Q: What does DD-PBE0 on HSE06 geometries give for C on Si's site next to a vacancy of Si in 4H-SiC [P63mc] (4H polytype, charge -3, spin 1/2, on the hexagonal site of Si and the quasi-cubic site of Si, about Cs symmetry, nucleus: C with 4 C at 1.57 to 1.69 Å, part of the defect, 1.57 Å from the atom with the most spin)?
A: The A_iso(¹³C) is -26.9 MHz, the dipolar ¹³C hyperfine coupling constant T (A∥ = a_iso + 2T) is 0.79 MHz and the spin-up minus spin-down electron count in the atom's Voronoi cell is -0.009 electrons.